DFT results

1. In₃Al₂AsSb₄ (space group R3m, No. 160): r2SCAN lowest zone-center optical phonon frequency (negative if imaginary) 29.35 1/cm
2. orthorhombic NiGe (space group Pnma, No. 62), under uniaxial strain of -1% in the [001] direction: PET-OMAD-S (machine-learned potential) lowest zone-center optical phonon frequency (negative if imaginary) 104.5 1/cm
3. BaCdGa (space group P6₃/mmc, No. 194): r2SCAN lowest zone-center optical phonon frequency (negative if imaginary) 39.46 1/cm
4. Pb₃GeS₃Se (space group Pmmm, No. 47): PET-OMAD-S (machine-learned potential) lowest zone-center optical phonon frequency (negative if imaginary) -128.0 1/cm
5. LiIrS₂ (space group R-3m, No. 166): HSE06 lowest zone-center optical phonon frequency (negative if imaginary) 35.67 1/cm
6. Ti₂MoGe₂ (space group C2/m, No. 12): PBEsol lowest zone-center optical phonon frequency (negative if imaginary) 59.85 1/cm
7. CdGaAsS (space group R3m, No. 160): LDA lowest zone-center optical phonon frequency (negative if imaginary) 50.22 1/cm
8. TaGe (space group I4₁md, No. 109): r2SCAN lowest zone-center optical phonon frequency (negative if imaginary) 91.69 1/cm
9. Hf₂Mo₂CN₂ (space group Imm2, No. 44), at the lattice parameters of Hf₂Nb₂CN₂: PET-OMat-S (machine-learned potential) lowest zone-center optical phonon frequency (negative if imaginary) 63.55 1/cm
10. τ-MnAl (space group P4/mmm, No. 123), under uniaxial strain of -0.5% in the [100] direction: HISS (remark: doubtful) lowest zone-center optical phonon frequency (negative if imaginary) 221.2 1/cm
11. LiPbCl₃ (space group Pm, No. 6): r2SCAN lowest zone-center optical phonon frequency (negative if imaginary) 58.02 1/cm, one-third of the trace of the high-frequency dielectric tensor 3.093, mean long-wavelength refractive index 1.759
12. Ag₂Al₂S₂TeSe (space group P1, No. 1): PBEsol lowest zone-center optical phonon frequency (negative if imaginary) 29.76 1/cm